First-principles data

Within PBEsol, the band of the Si-Cl stretch of Cl bonded to Si (mixed with the motion of the slab's own bonds; rock of SiH3 bonded to Si; one mode per cell) at the reacting site after the step SiH3Cl(g) → SiH3* + Cl* (at the two atoms of one dimer (bare Si and bare Si)) on otherwise H-covered Si(001)-2×1 (2.4 nm² cell) (remark: not checked against measurements; the product may have lower forms) is found to have an infrared intensity (per cell, field normal to the surface) of 2.7 km/mol.
Within r2SCAN, the complex formed by a N-for-O substitution and a N-for-O substitution in HfO<sub>2</sub> (Pca2<sub>1</sub>) (charge +3, at a 3-fold site of O and a 4-fold site of O, C1 symmetry, atom: the other of the defect's two N, with 1 N and 2 Hf as neighbours) is found to have a single-atom (Einstein) wavenumber (stiffest axis, with all other atoms held) of 1344 cm-1, a single-atom (Einstein) wavenumber (middle axis, with all other atoms held) of 578 cm-1 and a single-atom (Einstein) wavenumber (softest axis, with all other atoms held) of 322 cm-1.
Within LAK on r2SCAN geometries, an O atom (bonded to 3 In; 3.21 Å from the defect) at interstitial H (charge -1; as H on metal; nearest metals Zn at 1.8 Å, In at 1.9 Å, In at 2.9 Å, In at 3.3 Å and In at 3.4 Å) in amorphous multicomponent oxide with In, Ga and Zn cations in a mole ratio of 10:1:1 (remark: such values missed their lab check; a learned potential made the glass; the structure isn't a minimum in HSE06; usually not the lowest form at this charge) is found to have a quadrupole coupling C_Q of ¹⁷O of 5.19 MHz.
A Mo-for-Al substitution in α-Al<sub>2</sub>O<sub>3</sub> (net spin 1 μB at charge -2 and 0 μB at charge -3) was studied in HISS (remark: this method missed its lab check), where its transition level above valence band (-2/-3) equals 8.77 eV and its transition level below conduction band (-2/-3) equals 0.67 eV.
A Ga atom (bonded to 5 O at 1.86 to 2.13 Å) in amorphous In-Ga-O with In:Ga = 1:5 (defect-free, quenched sample 7) was studied in LAK on r2SCAN geometries (remark: such values missed their lab check; a learned potential made the glass; the sign means little, as η is near 1), where its quadrupole coupling C_Q of ⁷¹Ga equals -14.0 MHz.
ZnTe:As (F-43m, N_As = 5.6×10²⁰ cm⁻³, 3.12% of Te sites) (periodic array of neutral dopants, at the undoped r2SCAN+rVV10 lattice, no spin-orbit coupling) was studied in TASK on r2SCAN geometries (remark: the same calculation in HSE06 missed its lab check), where its rise of the absorption edge (undoped host with as many holes in rigid bands) equals 0.281 eV, its optical effective mass (undoped host with as many holes in rigid bands) equals 0.518 m_e and its unscreened plasma energy (undoped host with as many holes in rigid bands) equals 1.22 eV.
C on O's site next to interstitial H in HfZrO4 (Pc) (on the O site with 2 Hf + 2 Zr neighbours at a mean 2.19 Å, net spin 1 μB at charge -2 and 0 μB at charge -3, in a metastable form at charge -2) was studied in HISS (remark: one charge is never the lowest (negative U); such values missed their lab check), where its relaxation energy (charge -2, from the geometry of charge -3) equals 1.03 eV, its Huang Rhys factor (charge -2, from the geometry of charge -3) equals 26, its effective phonon energy (charge -2, along the -2/-3 configuration coordinate) equals 33 meV, its relaxation energy (charge -3, from the geometry of charge -2) equals 1.06 eV, its Huang Rhys factor (charge -3, from the geometry of charge -2) equals 26 and its effective phonon energy (charge -3, along the -2/-3 configuration coordinate) equals 34 meV.
Within CCSD(T)//ωB97X-D3(BJ), the gas-phase dissociation AlMe3(py) → AlMe2(py) + CH3 (py: pyridine) (remark: not checked against measurements) is found to have a bond dissociation energy at 0 K of 3.16 eV.
IrOCp adsorbed on Ir(100) was studied in rev-vdW-DF2 (remark: an adsorbate's ring lies on the surface, and has nearly left its metal; some starts fell apart, so it may be short-lived), where its shortest bond from adsorbate Ir to surface Ir equals 2.51 Å, its shortest bond from adsorbate C to surface Ir equals 2.12 Å, its longest C-C bond length within the adsorbate equals 1.51 Å, its Ir-C bond length within the adsorbate equals 2.10 Å and its Ir-O bond length within the adsorbate equals 1.74 Å.
Within r2SCAN + Kubo-Greenwood on PBEsol geometries, randomly distributed substitutional Ag on Ru sites in RuAl (Pm-3m) (2.8 per 100 lattice sites, or 6% of the Ru sites, atoms at rest, averaged over directions) is found to have a residual resistivity of 11.1 μΩ cm and a residual resistivity per defect concentration of 3.9 μΩ cm per % of sites.
Within ωB97M-V/SMD//B3LYP-D4, the TS1 structure for attack of HF on Si(OH)<sub>2</sub>F-OSiH<sub>3</sub> (a molecular model of SiO<sub>2</sub>) leading to Si–O cleavage in water (2 further explicit waters, etchant at 1 mol/L, associative path; at this point: Si-F forms and 2 H transfers) is found to have a Si-O Wiberg bond order (bond to the leaving group) of 0.73, an intrinsic atomic orbital charge on the central Si of 1.97 e, an intrinsic atomic orbital charge on the leaving O of -1.02 e and a Si-F Wiberg bond order (forming bond) of 0.19.
Y,V-codoped polar orthorhombic HfO<sub>2</sub> (Pca2₁) with 3.12% Y and 3.12% V on the cation sites (stress-free, one quasi-random Hf30YVO64 cell) was studied in r2SCAN+rVV10, where its density equals 10.165 g/cm³ and its effective polar phonon frequency equals 292 cm-1.
the reaction RuCp2* → Ru(cyclo[CCHCHCHCH])(Cp)* + H* on Ru(10-15) precovered with 8.9 O per nm² (1.69 nm² cell) was studied in r2SCAN+rVV10//rev-vdW-DF2 (remark: the same calculation in rev-vdW-DF2 missed its lab check on clean surfaces' barriers; the layer has a lower arrangement that the search missed; the layer rearranges into a higher form than its reference, and a lower one may exist; the search may have missed a lower arrangement of the layer), where its energy of the transition state relative to the gas-phase reactant equals -2.02 eV.
A Zn atom (bonded to 4 O; 2.58 Å from the defect) at interstitial H (charge -1; as H on metal; nearest metals Zn at 1.7 Å, Zn at 1.8 Å, Zn at 1.9 Å, Zn at 2.6 Å and Zn at 3.3 Å) in amorphous Ga-Zn oxide (Ga:Zn = 1:2) was studied in r2SCAN (remark: not checked against measurements; a learned potential made the glass; usually not the lowest form at this charge; without the cell's charged background, about 0.2 eV higher per unit of positive charge; with the core hole its sign may differ), where its initial-state Zn 1s binding-energy shift (relative to its element's mean in the defect-free film) equals 0.07 eV and its initial-state Zn 1s binding-energy shift (relative to the same atom without the defect) equals -0.06 eV.
gold impurity at the CSL Σ3 (112)[1-10] symmetric tilt boundary in face-centred cubic copper (one solute atom per 0.63 nm²) was studied in r2SCAN (remark: only its sign was checked against measurements), where its Rice-Wang change in the work of separation per solute atom (negative if embrittling) (solute at its most stable site on either fracture surface) equals -0.43 eV and its change in the work of separation per area (solute at its most stable site on either fracture surface) equals -0.11 J/m².
Within HSE06, a Pb-for-Hf substitution in CdI2-type HfS<sub>2</sub> (remark: a charge may not be stable) is found to have a zero phonon line (hole capture at charge -2) of 0.95 eV, a relaxation energy (hole capture at charge -2) of 0.41 eV, a mean phonon energy (hole capture at charge -2) of 31 meV, a lower bound on the Huang Rhys factor (hole capture at charge -2) of 13.3, a classical barrier to nonradiative capture (hole capture at charge -2) of 0.18 eV and an emission peak if radiative (hole capture at charge -2) of 0.54 eV.